## ScCo4Al8 (I4/mmm)
PET-OMat-S (machine-learned potential) results
lowest optical phonon at the zone centre (negative if imaginary): 113.5 cm⁻¹

## LiPdAl2 (Fm-3m)
DFT (PBEsol) results
lowest optical phonon at the zone centre (negative if imaginary): 198.8 cm⁻¹

## Zn2AsF (R3m)
DFT (PBEsol) results
lowest optical phonon at the zone centre (negative if imaginary): -64.44 cm⁻¹

## InF3 (Pm-3m), constrained to the ScF3 lattice
DFT (PBE) results
remark: doubtful
lowest optical phonon at the zone centre (negative if imaginary): 37.43 cm⁻¹